Calculated properties

Compound & Method & Remark & Result \\
\hline
V2O5 (001) [P21/m]/HgCdTe2 (100) [P-4m2] [zincblende (110)] & r²SCAN+rVV10 with HSE06 band edges & - & valence offset (film less substrate) -2.71 eV; conduction offset (film less substrate) -0.310 eV \\
film of CoTa on amorphous ZrO2 & r²SCAN & a learned potential made the glass & work function of the parted electrode 4.10 eV; unrelaxed work of separation 3.17 J/m² \\